formula; space group; system; method; remark; result
Al9 Nb2 Ti1 (100); C2/m; 13.6 Å thick; DFT (LDA); -; "mean distance to the nearest neighbour 2.655 Å; distance between the film's outermost nuclei 11.72 Å; shortest distance between two atoms 2.592 Å"
zinc-blende CdTe; F-43m; (110) surface, 11.4 Å film; DFT (PBEsol); -; "mean distance to the nearest neighbour 2.780 Å; distance between the film's outermost nuclei 9.619 Å; shortest distance between two atoms 2.760 Å"
Al3 P1 Sb2 (100); I-4m2; 6.4 Å thick; DFT (PBE); -; "mean distance to the nearest neighbour 2.533 Å; distance between the film's outermost nuclei 4.925 Å; shortest distance between two atoms 2.374 Å"
Ta1 Ti1 W2 (010); Cmm2; 6.9 Å thick; DFT (PBE); -; "mean distance to the nearest neighbour 2.722 Å; distance between the film's outermost nuclei 4.667 Å; shortest distance between two atoms 2.700 Å"
In1 N3 Sc2; -; (10-10)-oriented film, ≈11-Å-thick layer, film plane {211} in the underlying cubic frame, outermost N exchanged for As; DFT (PBE); -; "mean distance to the nearest neighbour 2.237 Å; height between the outermost atoms 12.06 Å; distance from a replaced site to the nearest atom of the rest of the film 2.661 Å"
C2 Pb3 Si1; P3m1; 2D slab, layer count 2; rev-vdW-DF2; -; "mean distance to the nearest neighbour 2.261 Å; height between the outermost atoms 21.56 Å; mean spacing of the layers 12.50 Å"
PdSn; Pnma; (010) surface, 4.0 Å film; DFT (PBE); -; "mean distance to the nearest neighbour 2.718 Å; distance between the film's outermost nuclei 3.088 Å; shortest distance between two atoms 2.718 Å"
Al3 Rh1 (110); P4/mmm; 10.1 Å thick; DFT (PBE); -; "mean distance to the nearest neighbour 2.629 Å; distance between the film's outermost nuclei 8.224 Å; shortest distance between two atoms 2.540 Å"
NbFeSb; F-43m; (110) surface, 6.3 Å film; DFT (PBE); doubtful; "mean distance to the nearest neighbour 2.493 Å; distance between the film's outermost nuclei 4.506 Å; shortest distance between two atoms 2.414 Å"
alpha-GeSe; Pnma; 2D slab, layer count 4; rev-vdW-DF2; -; "mean distance to the nearest neighbour 2.574 Å; height between the outermost atoms 19.18 Å; mean spacing of the layers 5.516 Å"
RbKLa2Te4; C2/m; (010) surface, 7.1 Å film; DFT (PBE); -; "mean distance to the nearest neighbour 3.244 Å; distance between the film's outermost nuclei 5.265 Å; shortest distance between two atoms 3.071 Å"
Co1 Ni1 (001); Pmmn; 8.5 Å thick; DFT (PBEsol); -; "mean distance to the nearest neighbour 2.364 Å; distance between the film's outermost nuclei 7.597 Å; shortest distance between two atoms 2.333 Å"
Hg; -; (101)-oriented film, approximately 12 Å thick, with Zn on the outermost Hg sites; DFT (PBEsol); -; "mean distance to the nearest neighbour 2.911 Å; height between the outermost atoms 9.075 Å; distance from a replaced site to the nearest atom of the rest of the film 2.862 Å"
CdHgSTe; P3m1; (11-20) surface, 4.4 Å film; DFT (PBEsol); -; "mean distance to the nearest neighbour 2.524 Å; distance between the film's outermost nuclei 3.087 Å; shortest distance between two atoms 2.447 Å"
Fe2P-type BaCl2 (10-10); -; 6.9 Å thick; DFT (PBEsol); -; "mean distance to the nearest neighbour 2.972 Å; distance between the film's outermost nuclei 6.842 Å; shortest distance between two atoms 2.893 Å"
C1 Si1 (100); Ama2; 5.7 Å thick; DFT (PBEsol); -; "mean distance to the nearest neighbour 1.694 Å; distance between the film's outermost nuclei 6.128 Å; shortest distance between two atoms 1.410 Å"
N2 Ta1 Zr1 (10-10); P-3m1; 10.4 Å thick; DFT (PBEsol); -; "mean distance to the nearest neighbour 2.170 Å; distance between the film's outermost nuclei 8.998 Å; shortest distance between two atoms 2.088 Å"
NiCu; -; (101) film, about 8 Å thick ({111} on the underlying cubic axes), with Ag for the outermost Cu; DFT (LDA); -; "mean distance to the nearest neighbour 2.417 Å; height between the outermost atoms 7.438 Å; distance from a replaced site to the nearest atom of the rest of the film 2.594 Å"
In3GaS4; -; sheet; DFT (PBE); -; "mean distance to the nearest neighbour 2.476 Å; height between the outermost atoms 5.171 Å; lattice constant a 3.835 Å; lattice constant b 6.657 Å; mean distance from Ga to its 4 nearest neighbours 2.469 Å; mean distance from In to its 4 nearest neighbours 2.593 Å"
Ge4 Mn1 Nb1; -; (100)-oriented film, approximately 8 Å in thickness, {001}-oriented in the parent tetragonal frame, silicon in place of the outermost germanium; DFT (PBE); -; "mean distance to the nearest neighbour 2.553 Å; height between the outermost atoms 6.416 Å; distance from a replaced site to the nearest atom of the rest of the film 2.499 Å"
rutile MgF2 (110); -; 9.8 Å thick; DFT (PBEsol); -; "mean distance to the nearest neighbour 1.949 Å; distance between the film's outermost nuclei 9.117 Å; shortest distance between two atoms 1.902 Å"
AgCd; P-6m2; (11-20) surface, 7.5 Å film; DFT (PBEsol); -; "mean distance to the nearest neighbour 2.831 Å; distance between the film's outermost nuclei 6.118 Å; shortest distance between two atoms 2.814 Å"
Al1 As4 Ga3 (11-20); P3m1; 8.0 Å thick; DFT (PBEsol); -; "mean distance to the nearest neighbour 2.435 Å; distance between the film's outermost nuclei 6.484 Å; shortest distance between two atoms 2.412 Å"
Fe3 Sn1 (0001); P6_3/mmc; 8.5 Å thick; DFT (PBEsol); -; "mean distance to the nearest neighbour 2.497 Å; distance between the film's outermost nuclei 6.959 Å; shortest distance between two atoms 2.435 Å"
CoPt; R-3m; (11-20) surface, 9.3 Å film; DFT (LDA); -; "mean distance to the nearest neighbour 2.492 Å; distance between the film's outermost nuclei 7.838 Å; shortest distance between two atoms 2.373 Å"
MgCd2ZnO4; P3m1; (11-20) surface, 5.1 Å film; DFT (PBEsol); -; "mean distance to the nearest neighbour 1.993 Å; distance between the film's outermost nuclei 3.762 Å; shortest distance between two atoms 1.871 Å"
Al1 Au1 Se2; Pmn2_1; 2D slab, layer count 3; PBE+D3(BJ); -; "mean distance to the nearest neighbour 2.448 Å; height between the outermost atoms 14.23 Å; mean spacing of the layers 5.468 Å"
vacancy-ordered double perovskite Cs2PbCl6; Fm-3m; (110) surface, 3.8 Å film; DFT (PBE); -; "mean distance to the nearest neighbour 2.790 Å; distance between the film's outermost nuclei 3.586 Å; shortest distance between two atoms 2.578 Å"
NiFe; P-6m2; (11-20) surface, 7.4 Å film; DFT (PBEsol); -; "mean distance to the nearest neighbour 2.411 Å; distance between the film's outermost nuclei 6.100 Å; shortest distance between two atoms 2.405 Å"
O3-KCrS2 (11-20); -; 3.6 Å thick; DFT (PBEsol); -; "mean distance to the nearest neighbour 2.492 Å; distance between the film's outermost nuclei 2.584 Å; shortest distance between two atoms 2.264 Å"
EuCuO2; R-3m; (11-20) surface, 3.7 Å film; DFT (PBE); -; "mean distance to the nearest neighbour 1.895 Å; distance between the film's outermost nuclei 1.812 Å; shortest distance between two atoms 1.784 Å"
Be1 Se2 Zn1 (110); I-42d; 3.9 Å thick; DFT (PBE); -; "mean distance to the nearest neighbour 2.218 Å; distance between the film's outermost nuclei 2.567 Å; shortest distance between two atoms 2.147 Å"